Calculated properties

With r2SCAN meta-GGA, we obtain for SrAu2Al2 (space group I4/mmm) a shear modulus G of 29 GPa and a modulus of elasticity of 78 GPa.
With r²SCAN+rVV10 with HSE06 band edges, we obtain for a hexagonal Mg (0001) contact to rhombohedral RbTmO2 (0001), fit 3 (remark: this method failed a lab check: a barrier's change between two metals on one substrate; 4f levels left out) an n-type Schottky barrier of 4.34 eV and a p-type Schottky barrier of 0.778 eV.
With r²SCAN+rVV10, we obtain for tetragonal Sn (100) on top of hexagonal WN (0001), fit 2 a work of separation of 3.20 J/m², a closest atomic contact across the interface of 2.75 Å and a contact potential across the interface of -0.991 eV.
Calculations on Al(111) on Al2O3(100) (β-gallia structure) with r²SCAN+rVV10 with HSE06 band edges yield an n-type Schottky barrier of 2.28 eV. As measured, Al on Al2O3 has a Schottky barrier for electrons of 2 eV (passive or anodic film on its parent metal, in electrolyte, internal photoemission).
With r²SCAN+rVV10 with HSE06 band edges, we obtain for the tetragonal CuGaSe2 (110)/cubic BeTe (110) heterointerface a band offset VBM(CuGaSe2) − VBM(BeTe) of -0.122 eV and a band offset CBM(CuGaSe2) − CBM(BeTe) of -1.14 eV.
Calculations on the trigonal BaMg2Sb2 (0001)/rhombohedral Ga2O3 (0001) heterointerface with r²SCAN+rVV10 with HSE06 band edges yield a band offset VBM(BaMg2Sb2) − VBM(Ga2O3) of 3.71 eV and a band offset CBM(BaMg2Sb2) − CBM(Ga2O3) of 0.246 eV.
With r²SCAN+rVV10, we obtain for rhombohedral CuInO2 (11-20) on top of tetragonal Bi2MgO6 (110) a work of separation of 2.11 J/m², a closest atomic contact across the interface of 1.83 Å and an interface dipole (ID) of -2.67 eV.
With r²SCAN+rVV10, we obtain for tetragonal Ba4As2O (001) on top of cubic InP (100) a work of separation of 1.09 J/m², a closest atomic contact across the interface of 2.58 Å and an interface dipole (ID) of -1.28 eV.
Calculations on rhombohedral Al2O3 (0001) on top of monoclinic Te2O5 (10-1) with r²SCAN+rVV10 yield a work of separation of 1.36 J/m², a closest atomic contact across the interface of 1.80 Å and an interface dipole (ID) of -0.678 eV.
Calculations on P6/mmm NbAu2(11-20) on Fm-3m MgS(100) with r²SCAN+rVV10 yield a closest atomic contact across the interface of 2.56 Å and an interface dipole (ID) of 1.78 eV.
With r²SCAN with HSE06 band edges, we obtain for a FeHf/a-Al2O3 gate stack (remark: a learned potential made the glass; doubtful) a p-type Schottky barrier of 4.66 eV.
With r²SCAN+rVV10 with HSE06 band edges, we obtain for the tetragonal SrS2 (001)/cubic PbSe (100) heterointerface a band offset VBM(SrS2) − VBM(PbSe) of 0.507 eV and a band offset CBM(SrS2) − CBM(PbSe) of 2.57 eV.
With r²SCAN+rVV10 with HSE06 band edges, we obtain for R-3m KSmS2(10-14) on P4mm BaTiO3(210) (remark: 4f levels left out) a band offset VBM(KSmS2) − VBM(BaTiO3) of 0.962 eV and a band offset CBM(KSmS2) − CBM(BaTiO3) of 0.769 eV.
With r²SCAN+rVV10, we obtain for cubic Ag (111) on top of cubic HoTl (111) a work of separation of 1.80 J/m², a closest atomic contact across the interface of 2.74 Å and a contact potential across the interface of 0.270 eV.
Calculations on Ca2SnO4 (space group Pbam) with derived from HSE06 and from an estimate of the branch point (r²SCAN) yield a shifted CNL position E_CNL − E_C of -0.975 eV.
With r²SCAN with HSE06 band edges, we obtain for Ge (100) covered by Ta5Si3 an n-type Schottky barrier of 0.579 eV and a p-type Schottky barrier of 0.0741 eV.